Si2 Zr1 [C2/c, No. 15], Sn incorporated on the Zr sublattice (SnZr), sublattice concentration 1/10 by LDA (remark: doubtful: it includes the strain energy of another functional's geometry) → substitutional energy 5.24 eV
Y2GeMoO8 [I-4], Si substituting for Ge, 1 in 4 by r2SCAN → substitutional energy -3.19 eV
S3 Sc2 [Fddd, No. 70], Co incorporated on the Sc sublattice (CoSc) (site 2 of 2), sublattice concentration 1/16 by SevenNet-l3i5 (machine-learned potential) → substitutional energy 5.38 eV
Ca1 O4 Ru1 [I41/amd, No. 141], La incorporated on the Ca sublattice (LaCa), sublattice concentration 1/6 by r2SCAN (remark: doubtful) → substitutional energy -1.51 eV
Hf3S4Te2 [P3m1], Nb substituting for Hf (site 2 of 3), 1 in 12 by r²SCAN+D3(BJ) → substitutional energy 2.61 eV
Al1 As4 Ga3 [P-4m2, No. 115], S incorporated on the As sublattice (SAs) (next to 2 Al and 2 Ga), sublattice concentration 1/16 by PBEsol (remark: doubtful) → substitutional energy 0.03 eV
Mo2 S1 Se3 [Pmm2, No. 25], Cr incorporated on the Mo sublattice (CrMo) (site 3 of 4), sublattice concentration 1/8 by LAK (remark: doubtful: it includes the strain energy of another functional's geometry) → substitutional energy 1.62 eV
Al1 Ga4 N2 P3 [R3m, No. 160], Pb incorporated on the Ga sublattice (PbGa) (site 3 of 4), sublattice concentration 1/12 by PBEsol (remark: doubtful: it relaxed to a cell whose proportions differ from the given one's by over 8%) → substitutional energy 0.98 eV
As8 Ga1 In7 [I-4m2, No. 119], P incorporated on the As sublattice (PAs) (next to 4 In), sublattice concentration 1/16 by r2SCAN → substitutional energy 0.02 eV
SnGe5Si8 [Imm2], C substituting for Ge (site 3 of 5), 1 in 10 by PBEsol (remark: doubtful) → substitutional energy 1.74 eV
Ga1 In1 Se2 [Pmma, No. 51], Cd incorporated on the In sublattice (CdIn), sublattice concentration 1/8 by HSE06+D3(BJ) (remark: doubtful: it includes the strain energy of another functional's geometry) → substitutional energy 1.06 eV
L12 FePt3, Mg incorporated on the Fe sublattice (MgFe), sublattice concentration 1/8 by PET-OMat-S (machine-learned potential) (remark: not the ground state) → substitutional energy -1.58 eV
LiNbO3-type ZnGeO3 [R3c], Sn substituting for Ge, 1 in 8 by HSE06 (remark: doubtful: it includes the strain energy of another functional's geometry) → substitutional energy 0.24 eV
Ti5Rh [P4/mmm], W substituting for Ti (next to 1 Rh and 12 Ti), 1 in 20 by HSE06 → substitutional energy 0.23 eV
C6 Hf3 Nb1 Ta2 [P-3m1, No. 164], Sc incorporated on the Hf sublattice (ScHf) (site 2 of 2), sublattice concentration 1/9 by PET-OMat-S (machine-learned potential) → substitutional energy 0.32 eV
In3Ga2P5 [C2], Se substituting for P (site 1 of 3), 1 in 15 by MS-PBEl (remark: doubtful: it includes the strain energy of another functional's geometry) → substitutional energy 0.71 eV
Mg2Mo3O8 [P63mc], W substituting for Mo, 1 in 6 by r2SCAN (remark: doubtful: it includes the strain energy of another functional's geometry) → substitutional energy 0.00 eV
Au5 Ge3 Sr4 [Cm, No. 8], In incorporated on the Au sublattice (InAu) (site 4 of 5), sublattice concentration 1/15 by PET-MAD-S 1.6 (machine-learned potential) → substitutional energy 0.48 eV
Pd2 Pt1 Zn3 Zr3 [P31m, No. 157], In incorporated on the Pd sublattice (InPd), sublattice concentration 1/6 by PBEsol → substitutional energy 1.20 eV
SiO2 [P-1], Be substituting for Si (site 1 of 2), 1 in 12 by PBEsol → substitutional energy 6.12 eV
Ba2 O6 Ti1 Zr1 [Fm-3m, No. 225], vanadium incorporated on the Ti sublattice, sublattice concentration 1/4 by BEEF-vdW → substitutional energy 2.52 eV
Nb2W2S5Se3 [P1], Sb substituting for Se (site 3 of 3), 1 in 6 by vdW-DF (remark: doubtful: it includes the strain energy of another functional's geometry) → substitutional energy 2.04 eV
S3 Ti1 [P21/m, No. 11], Rh incorporated on the S sublattice (RhS) (site 2 of 3), sublattice concentration 1/24 by r²SCAN+D3(BJ)-ATM → substitutional energy 1.65 eV
Cs1 I5 Rb4 [R-3m, No. 166], Tl incorporated on the Rb sublattice (TlRb) (site 2 of 2), sublattice concentration 1/12 by vdW-DF3-opt2 → substitutional energy 1.86 eV